DFT results

A Mg(B)-V(N) pair in hexagonal boron nitride (at the measured lattice, charge +1, spin 1/2, about Cs symmetry, nucleus: N with 2 B at 1.42 Å and 1 Mg at 1.98 Å, with the most spin, mean of 2 alike) was studied in r²SCAN on HSE06 geometries, where its quadrupole coupling eQVzz/h of ¹⁴N equals 2.04 MHz and its net spin on the atom (in its Voronoi cell) equals 0.390 electrons.